Within LDA, Cu2IrOsO6 (R-3) is found to have a density of states within about 0.4 eV of the Fermi level of 0.674 states/eV per atom.